{"compound": "NiCuZnAl", "space_group": "F-43m", "system": "on the lattice of PdCuZnAl", "method": "LDA", "density of states N(E) averaged over approximately E_F ± 0.2 eV [states/eV per atom]": 0.346, "Fermi velocity averaged over the Fermi surface [10⁵ m/s]": 9.108, "highest spin magnetic moment among all atomic sites [μB]": 0.000}
{"compound": "Ta3VW4", "space_group": "Cmmm", "method": "r2SCAN", "density of states N(E) averaged over approximately E_F ± 0.2 eV [states/eV per atom]": 0.807}
{"compound": "Mg2PbI6", "space_group": "C2/m", "method": "optPBE-vdW", "enthalpy of formation [eV per atom]": -1.26}
{"compound": "Ag2Pd3Zn", "space_group": "P4/mmm", "method": "r2SCAN", "V/N [Å3/atom]": 15.3}
{"compound": "LiZrBi", "space_group": "P4/nmm", "method": "N12", "density of states N(E) averaged over approximately E_F ± 0.2 eV [states/eV per atom]": 1.045}
{"compound": "Au4Cu", "space_group": "I4/mmm", "method": "TM", "enthalpy of formation [eV per atom]": -0.02}
{"compound": "InAl4SbAs4", "space_group": "Imm2", "system": "+1.5% biaxial strain in the (001) plane", "method": "HSE06", "theoretical minimum direct band gap [eV]": 1.620}
{"compound": "Au2AgAl", "space_group": "Immm", "method": "SevenNet-0 (machine-learned potential)", "bulk modulus K [GPa]": 111}
{"compound": "MgHg2Pb2S5", "space_group": "Imm2", "method": "PBEsol", "remark": "doubtful", "mean electronic dielectric constant ε_∞": 7.919, "orientationally averaged refractive index in the long-wavelength limit": 2.814}
{"compound": "Na2TlPSe4", "space_group": "I-42m", "method": "PET-OMat-S (machine-learned potential)", "lowest zone-center optical phonon frequency (negative if imaginary) [cm⁻¹]": 13.48}
{"compound": "MgPb3Se3Te", "space_group": "R3m", "system": "using the CdPb3Se3Te cell parameters", "method": "GFN1-xTB (tight binding)", "remark": "without LO-TO splitting", "highest-frequency Γ mode without LO–TO splitting [cm⁻¹]": 200}
{"compound": "SrRhCoP2", "space_group": "I-4m2", "method": "PBEsol", "remark": "without LO-TO splitting", "highest-frequency Γ mode without LO–TO splitting [cm⁻¹]": 381}
{"compound": "Ag2ZrCl6", "space_group": "R-3", "method": "PET-MAD-S 1.6 (machine-learned potential)", "enthalpy of formation [eV per atom]": -1.46}
{"compound": "Al4AsSbBi2", "space_group": "P2/m", "method": "HSE06", "theoretical energy band gap [eV]": 0.00}
{"compound": "CsGaTe2", "space_group": "C2", "method": "PBEsol", "remark": "without LO-TO splitting", "highest-frequency Γ mode without LO–TO splitting [cm⁻¹]": 238}
{"compound": "ScAgS2", "space_group": "C2", "method": "PET-OMAD-S (machine-learned potential)", "modulus of rigidity (Hill average) [GPa]": 24.03, "polycrystalline Young's modulus (Hill) [GPa]": 65.13, "ν (Hill average)": 0.355, "longitudinal acoustic velocity (polycrystalline average) [km s⁻¹]": 4.744, "polycrystalline transverse sound velocity [km s⁻¹]": 2.247, "Debye temperature from elastic constants [K]": 282.5}
{"compound": "VZr2Se5S", "space_group": "Cm", "method": "r2SCAN+D3(BJ)", "theoretical energy band gap [eV]": 0.00}
{"compound": "Ga2S3", "space_group": "Imm2", "experiment": "Ga2S3 (hexagonal): density 3.7 g/cm³", "method": "r2SCAN", "unit cell dimension a [Å]": 3.674, "length of lattice vector b [Å]": 11.13, "cell length c [Å]": 5.349, "theoretical density [g/cc]": 3.579, "mean distance to the closest neighbouring atom [Å]": 2.249, "shortest S–X distance (X in the first shell) [Å]": 2.203}
{"compound": "Ta3NbRh4In2", "space_group": "Amm2", "system": "+0.8% biaxial strain in the (010) plane", "method": "r2SCAN", "V/N [Å3/atom]": 17.0}
{"compound": "MgAg2PbS4", "space_group": "P-42m", "method": "PBEsol", "lowest zone-center optical phonon frequency (negative if imaginary) [cm⁻¹]": 21.10, "phonon thermal conductivity perpendicular to the c-axis at 300 K [W/m-K]": 1.419}
{"compound": "D022 TaAl3", "method": "BEEF-vdW", "lowest zone-center optical phonon frequency (negative if imaginary) [cm⁻¹]": 158.3}
{"compound": "RuIn3", "space_group": "P4_2/mnm", "method": "mBEEF", "theoretical energy band gap [eV]": 0.49}
{"compound": "Sc2Te2O6ClF", "space_group": "Pm", "method": "r2SCAN", "theoretical density [g/cc]": 3.917, "mean distance to the closest neighbouring atom [Å]": 1.943, "unit cell dimension a [Å]": 4.975, "length of lattice vector b [Å]": 6.650, "cell length c [Å]": 6.407, "lattice parameter β (conventional cell) [°]": 97.71}
{"compound": "Ag2InSn", "space_group": "Amm2", "method": "HISS", "theoretical energy band gap [eV]": 0.00}